Computed values

Task: estimate the r2SCAN ΔSCF on r2SCAN+rVV10 geometries result for a surface Ti atom (bonded to 5 N, and to Cl of the adsorbate; 0.1 Å above the adsorbate-free surface's top heavy atom) beside the adsorbed product of the step TaCl5 → TaCl4* + Cl* on bare (100) face of TiN (adsorbed at an areal density of 0.86/nm²) (remark: its lab check passed, but had no case like this; its calibration, in a metal, may not carry over; the product may have lower forms).
Answer: core-level Ti 2p3/2 binding energy (from the Fermi level, calibrated to one measured line) 455.27 eV

Q: What does RPBE ΔSCF on r2SCAN+rVV10 geometries give for a surface Ti atom (bonded to H and 9 Ti, and to O of the adsorbate; 0.2 Å above the adsorbate-free surface's top heavy atom) beside reacted HCOOH (split into CHO2 (on Ti) and H (on Ti)) on bare Ti(0001) slab (adsorbed at an areal density of 0.84/nm²) (remark: its lab check passed, but had no case like this; other products may be lower)?
A: The core-level Ti 2p3/2 binding energy (from the Fermi level, calibrated to one measured line) is 454.01 eV and the core-level Ti 2p3/2 binding-energy shift (relative to the substrate's own line) is 0.28 eV.

Task: estimate the PBEsol ΔSCF on r2SCAN geometries result for a Ti atom (bonded to 3 O at 2.17 to 2.39 Å, 2 Al at 2.59 to 3.01 Å and 1 Ti at 3.33 Å; 3.2 Å from the defect's centre; 1.0 Å outside the electrode's outer plane) at F on C's site (2.1 Å into the electrode from the electrode's outer plane) in a stack of m-phase HfO2(001) contacted on both sides by Ti3AlC(001) (remark: atoms' shifts narrowly missed their lab check; one small model of the interface; includes a wider rearrangement of the stack; the stack's own moments are left out).
Answer: core-level Ti 2p3/2 binding energy (from the Fermi level, calibrated to one measured line) 455.04 eV, core-level Ti 2p binding-energy shift (relative to the mean line inside the electrode without the defect) 0.45 eV, initial-state part of the Ti 2p shift (relative to the mean line inside the electrode without the defect) 0.93 eV and final-state (screening) part of the Ti 2p shift (relative to the mean line inside the electrode without the defect) -0.48 eV

Q: What does HSE06 ΔSCF on r2SCAN+rVV10 geometries give for a surface Ti atom (bonded to 5 O, and to N of the adsorbate; 1.0 Å below the adsorbate-free surface's top heavy atom) beside the adsorbed product of the step NH3 → NH2* + H* (NH3 dissociates at a bond to H) on bare rutile TiO2(110) (coverage 0.87 per nm²) (remark: its calibration, in a metal, may not carry over; the product may have lower forms; less sure, as electrons probably drifted into a level that the hole pulls down; less sure for a transition metal in a compound)?
A: The core-level Ti 2p3/2 binding energy (from the vacuum level of the adsorbate-free surface, calibrated to one measured line) is 464.06 eV.